First-principles data

intermetallic Co2Ni [I4/mmm], (110) surface, 8.6 Å slab; AM05; near-Fermi-level density of states (DOS, window half-width ≈ 0.2 eV) 1.323 states/eV per atom; spin polarization ratio near the Fermi energy -72.58 %; max. atomic spin moment m_s 1.835 μB